| Crystal | Space group | Case | Theory | Remark | Result | expt. |
|---|---|---|---|---|---|---|
| alpha-quartz silicon(IV) oxide | - | niobium at the silicon position, overall spin moment 0 μB when the defect charge is +1, 1 μB when it is 0 | DD-r²SCAN + one-dimensional multiphonon theory with HSE06 coupling | the carrier changes its orbital on the way; from an extrapolated curve; other routes probably dominate; depends on where the coupling is taken; such values missed their lab check badly, and real capture can be far faster | electron capture cross-section σn at room temperature via direct multiphonon emission, defect charge q = +1 before capture 1.1e-23 cm² | - |
| calcium monosilicide (CaSi) | Cmcm | vacancy-mediated Si self-diffusion jump, d = 2.44 Å, Δ(x, y, z) = (0, -0.14, -0.5) in fractional coordinates | r2SCAN | not checked against measurements | saddle-point energy relative to the initial state 0.67 eV | - |
| (01-12) InF3 surface | - | ligand transfer F* + Si(CH3)4 → CH3* + SiF(CH3)3, which hands CH3 to a top In atom (originally bonded to 6 F), 1.17 nm² supercell | rev-vdW-DF2//r²SCAN+rVV10 | r2SCAN+rVV10 missed its lab check on barriers; a lower path may exist | ΔE‡ relative to the adsorbed state 0.75 eV; energy of the TS referenced to the separated reactants 0.42 eV; reverse barrier from the adsorbed products 1.51 eV; effective activation energy Ea,eff (largest uphill climb from any state to a later one, desorption included) 0.85 eV | - |
| SiH2Cl2* → SiHCl2* + H* on Si-terminated HfSi(210) (b < c < a) | - | - | r²SCAN+rVV10//rev-vdW-DF2 | not checked against measurements | reaction energy with each species adsorbed separately -0.14 eV | - |
| 4H-SiC | P63mc | interstitial C, net spin 2 μB at charge 0 and 1 μB at charge -1, in a metastable form at charge 0 | DD-r²SCAN | such values missed their lab check | vertical defect-to-conduction-band transition energy, initial charge -1 1.95 eV; Eem^vert (h⁺ capture, initial q = -1) 1.55 eV | - |
| pseudomorphic Ta/TiC(100) with a clean substrate surface | - | - | PBEsol | the same calculation in r2SCAN+rVV10 missed its lab check on wetting | differential formation energy per atom of monolayer 1, unstrained bulk metal reference (wetting if negative) 0.78 eV; incremental formation energy per atom of layer 2 vs. unstrained bulk metal 0.22 eV; incremental formation energy per atom of layer 3 vs. unstrained bulk metal 0.00 eV; change in surface free energy from the first ML at 0 K, with the metal chemical potential set to the bulk metal 1.33 J/m^2; cohesive energy per atom of the first monolayer on the substrate, including film–substrate bonding, vs. free atoms (positive = bound) 8.16 eV | - |
| dissociation of adsorbed cyclo[CH(O)CHCHCHCHCH] into adsorbed C6H6 and O on the Rh(111) surface | - | - | rev-vdW-DF2 | - | oxygen-carbon distance in the activated complex (bond being broken) 1.85 Å; ν‡ (magnitude of the imaginary frequency, fixed slab) 424 cm^-1; net Bader charge on the adsorbate in the activated complex -0.68 e; zero-point energy contribution to the forward activation barrier -0.04 eV | - |
| B(ads) on the Ru (0001) facet | - | most favorable site, 1.7 B atoms nm⁻² | rev-vdW-DF2 | - | vertical offset of B above the highest atoms of the clean substrate 1.22 Å; distance between B and the closest Ru atom 2.02 Å; Bader charge on B 0.08 e | - |
| gas-phase dissociative ionization e⁻ + GeH2Ph → GeH2 + Ph⁺ + 2 e⁻ | - | - | PBE0-D3(BJ)//ωB97X-D3(BJ) | not checked against measurements | 0 K thermochemical limit for the reaction 10.95 eV | - |
| CuAu-ordered Ga0.5Al0.5As | P-4m2 | tantalum interstitial, alloy with an ordered atomic arrangement | G₀W₀@r²SCAN + r²SCAN relaxation energies | a lower state may be missing; spin-orbit coupling matters here, and is left out; less sure for a partly filled d or f shell; a charge may not be stable; not converged with the cell's size; not checked against measurements | (0/−1) charge transition level above the VBM 1.92 eV | - |
| amorphous AlF3 model | - | reaction Al(Me2amd)* + 2 F* → Al vacancy + AlF2(Me2amd)(g) (Me2amd = N,N'-dimethylacetamidinate) at a top Al atom (originally bonded to 5 F), 1.39 nm² supercell | HSE06-D3(BJ)//r²SCAN+rVV10 | not checked against measurements; one site of one small amorphous model | E_des of the etch product 3.51 eV | - |
| a-Al2O3 (7.2 OH/nm²) | - | reaction C6H5S* + H2 → PhSH + H* at a full inhibitor layer of benzenethiol (bound by PhSH + OH* → C6H5S* + H2O; 2.7 per nm²), 1.11 nm² supercell, gas pressure 10 Pa | transition-state theory on rev-vdW-DF2//r²SCAN+rVV10 | r2SCAN+rVV10 missed its lab check on layers' densities and losses; a higher saddle may lie on the way; one patch of a glass that a learned potential made; the reference surface relaxed to a lower form; the slab has a lower form | log10 kr (reverse reaction, kr in s⁻¹) at 250 °C 8.7; decadic logarithm of the reaction probability per incident molecule at 250 °C -15.7 | - |
| O3 on hydroxyl-covered β-Ga2O3(010), terminal OH density 5.8 nm⁻², bridging OH density 5.8 nm⁻² | - | molecular adsorbate, areal density 0.73 nm⁻² | HSE06-D3//r²SCAN+rVV10 | not checked against measurements | electronic adsorption energy ΔE_ads, exothermic negative -0.17 eV | - |
| zincite (zinc monoxide) | - | aluminum at the zinc position | r²SCAN with HSE06 band edges + a hydrogenic model with r²SCAN's band mass | the host's gap may be too narrow; this method missed its lab check | (+1/0) charge transition level above the VBM 2.51 eV; (+1/0) charge transition level below the CBM 0.03 eV | ZnO (P63mc): defect level below the conduction band = 53 meV (for Al, donor, two-electron satellite photoluminescence); ZnO (wurtzite, P63mc): defect level below the conduction band = 0.053 eV (for Al, donor, Zn site) |
| Pt3Si | Pnma | r2SCAN structure, axes c < a < b | HSE06 | - | ⟨vF⟩ 5.83 ×10⁵ m/s | - |
| clean Cu(111) surface | - | reaction HfCp2Cl2 → Hf(C5H5)Cl2* + C5H5* (HfCp2Cl2 = dichlorobis(cyclopentadienyl)hafnium), surface cell area 0.88 nm² | RPBE//r²SCAN+rVV10 | r2SCAN+rVV10 missed its lab check on barriers; a higher saddle may lie on the way; crowded by its periodic images; the saddle covers only part of the step | ΔE‡ (from the adsorbed state) 2.42 eV; transition-state energy referenced to the reactants at infinite separation 2.83 eV | - |